- monoclinic NiAu2Sn4 (110) surface (C2/m), 7.7 Å film: GAM WF 4.04 eV